Computed values

carobbiite (potassium fluoride) was studied in PBEsol, where its formation energy equals -2.7 eV/atom. Measurements on it find a formation enthalpy of -134.46 kcal/mol (rock-salt).

The (11-20) surface of In2CS (P3m1) (7.6 Å film) was studied in HSE06, where its ionization potential equals 5.3 eV.